Simulation summary

1. HfTi₂ZrSe₇Te, two-dimensional structure: GGA-PBE energy of mixing from Hf3ZrSe7Te and Ti3ZrSe7Te as such sheets 8.324 meV/atom